Calculated properties

r²SCAN ΔSCF on r²SCAN+rVV10 geometries run on hydroxylated α-cristobalite SiO2(101) (single silanols, 4.9 OH/nm²), W atom (in F4HO2W; bonded to 4 F and O, and to O of the surface) of the adsorbed product of the step O-WF5* + H2O2 → O-WF4(OOH)* + HF (earlier: WF6 binds at O-H and loses F as HF), areal coverage of 0.61 per square nanometer (remark: not checked against measurements; the product may have lower forms; less sure for a transition metal in a compound) finished: initial-state part of the W 4f7/2 shift (relative to W bonded to 6 F in gaseous WF6) = -1.51 eV
r²SCAN ΔSCF on r²SCAN+rVV10 geometries run on hydroxyl-terminated α-Al2O3(0001) at a bridging OH coverage of 15.3 nm⁻², W atom (in Cl4W; bonded to 4 Cl, and to O of the surface) of the adsorbed product of the step O-H* + WCl5 → O-WCl4* + HCl, areal coverage of 0.73 per square nanometer (remark: not checked against measurements; the product may have lower forms; about the mean of a spin-split line; less sure for a transition metal in a compound) finished: initial-state part of the W 4f7/2 shift (relative to W bonded to 6 F in gaseous WF6) = -4.67 eV